Calculated properties

Crystal	Functional	Remark	Adsorption energy at the step foot, relative to the free atom (negative = bound) [eV]
isolated Mn adatom on Cu(111) at an A step (square microfacet)	r2SCAN+rVV10	this method missed its lab check on metal adatoms	-3.351
a single W adatom at a close-packed step of V(110)	RPBE	the same calculation in r2SCAN+rVV10 missed its lab check on metal adatoms; the adatom is metastable, as it's lower once it enters or rearranges the surface; the program warned about an electronic state	-6.840
single Zr adatom at a B-type step on Zr(0001)	RPBE	the same calculation in r2SCAN+rVV10 missed its lab check on metal adatoms; the program warned about an electronic state; the slab's magnetism may be an artefact	-5.478
single Ru adatom at a square-microfaceted A step of Ru(0001) whose edge has Si in every third site	r2SCAN+rVV10	this method missed its lab check on metal adatoms; functionals disagree on its spin; the slab's magnetism may be an artefact; the added element's arrangement is assumed	-6.272
single Ag adatom at a triangular-microfacet step edge (B step) on the (0001) face of Os	RPBE	the same calculation in r2SCAN+rVV10 missed its lab check on metal adatoms	-2.397